First-principles data

- AgTeSe4 [P2/c]: WC density of states within about 0.4 eV of the Fermi energy 0.425 states/eV per atom
- nickel diantimonide [Pa$\bar{3}$, No. 205]: DFT (PBEsol) density of states within about 0.4 eV of the Fermi energy 0.376 states/eV per atom
- Ag1 Fe2 S3 [Cmce, No. 64], bismuth at the sulfur position (4-fold site), 1 in 12: r2SCAN+rVV10 density of states within about 0.4 eV of the Fermi energy 0.397 states/eV per atom, degree of spin polarisation around E$_{F}$ -28.18 %, M$_{tot}$ per cell 30.73 Bohr magnetons, maximum site-projected spin moment 3.554 Bohr magnetons
- Au3 In4 [I$\bar{4}$3d, No. 220]: DFT (PBEsol) (remark: doubtful) density of states within about 0.4 eV of the Fermi energy 0.293 states/eV per atom
- Mo1 Re1 Se4 [Pmmn, No. 59]: r2SCAN+D3(BJ) density of states within about 0.4 eV of the Fermi energy 0.400 states/eV per atom
- Hf1 N6 Ta5 [P$\bar{3}$m1, No. 164], niobium at the hafnium position, 1 in 4: HSE06 hybrid DFT density of states within about 0.4 eV of the Fermi energy 0.203 states/eV per atom
- B4 Co3 Fe5 [Cm, No. 8], nickel at the iron position (site 4 of 5), 1 in 15: DFT (PBEsol) density of states within about 0.4 eV of the Fermi energy 0.841 states/eV per atom, degree of spin polarisation around E$_{F}$ -26.29 %, M$_{tot}$ per cell 33.83 Bohr magnetons, maximum site-projected spin moment 2.007 Bohr magnetons
- Al3 In1 N2 P2 [P3m1, No. 156], gallium at the aluminum position (site 2 of 3), 1 in 12: HISS+SOC density of states within about 0.4 eV of the Fermi energy 0.053 states/eV per atom
- L12 Pt$_{3}$Ag [Pm$\bar{3}$m, No. 221], rhenium at the platinum position, 1 in 24: HSEsol density of states within about 0.4 eV of the Fermi energy 0.611 states/eV per atom
- As2 Ba1 Pt2 [I4/mmm, No. 139], neutral hydrogen interstitial, 25-atom cell: r2SCAN meta-GGA density of states within about 0.4 eV of the Fermi energy 0.407 states/eV per atom
- TiNi2Al [P63/mmc], Tl substituting for Al, 1 in 8: HSE06 hybrid DFT density of states within about 0.4 eV of the Fermi energy 0.494 states/eV per atom
- V4 W3 [I4/mmm, No. 139], neutral vanadium monovacancy (site 2 of 2), 35-atom cell: HSE06 hybrid DFT density of states within about 0.4 eV of the Fermi energy 0.807 states/eV per atom
- SrCu7O12 [Im-3], Ni substituting for Cu (4-fold site), 1 in 14: r2SCAN+rVV10 density of states within about 0.4 eV of the Fermi energy 0.427 states/eV per atom, degree of spin polarisation around E$_{F}$ -2.71 %, M$_{tot}$ per cell 1.005 Bohr magnetons, maximum site-projected spin moment 0.910 Bohr magnetons
- Pd14 Sn1 Ti1 [P4/mmm, No. 123], neutral palladium monovacancy (site 1 of 5), 32-atom cell: optPBE-vdW density of states within about 0.4 eV of the Fermi energy 1.031 states/eV per atom
- Ge1 Mn3 Ta2 [R$\bar{3}$m, No. 166], neutral manganese monovacancy, 24-atom cell: DFT (PBEsol) density of states within about 0.4 eV of the Fermi energy 1.037 states/eV per atom, degree of spin polarisation around E$_{F}$ 30.04 %, M$_{tot}$ per cell 8.615 Bohr magnetons, maximum site-projected spin moment 1.049 Bohr magnetons
- Ba3 K1 O9 Ru2 [P$\bar{3}$m1, No. 164], phosphorus at the oxygen position (5-fold site), 1 in 18: r2SCAN meta-GGA (remark: not the ground state) density of states within about 0.4 eV of the Fermi energy 0.345 states/eV per atom, degree of spin polarisation around E$_{F}$ 88.53 %, M$_{tot}$ per cell 9 Bohr magnetons, maximum site-projected spin moment 1.429 Bohr magnetons
- Cr3 Ir1 [Pm$\bar{3}$n, No. 223], lead at the iridium position, 1 in 8: HSEsol density of states within about 0.4 eV of the Fermi energy 0.879 states/eV per atom
- Al1 Au2 Ca1 [P6$_{3}$/mmc, No. 194], hafnium at the calcium position, 1 in 8: optB86b-vdW density of states within about 0.4 eV of the Fermi energy 0.408 states/eV per atom
- HfTiAsP [P-3m1], Pb substituting for As, 1 in 8: HISS density of states within about 0.4 eV of the Fermi energy 0.262 states/eV per atom
- CuO [P42/mmc]: TM density of states within about 0.4 eV of the Fermi energy 0.572 states/eV per atom
- O1 Pd1 Ti2 Zr1 [I4/mcm, No. 140]: HSE06 hybrid DFT density of states within about 0.4 eV of the Fermi energy 0.602 states/eV per atom
- Ca3Pd2Ag [P4/mmm]: DFT-LDA density of states within about 0.4 eV of the Fermi energy 0.404 states/eV per atom
- Co1 Sn2 Y6 [P31m, No. 157]: r2SCAN meta-GGA density of states within about 0.4 eV of the Fermi energy 1.142 states/eV per atom
- Al1 In2 Zr3 [P4/mmm, No. 123], thallium at the aluminum position, 1 in 4: HSE03 density of states within about 0.4 eV of the Fermi energy 0.540 states/eV per atom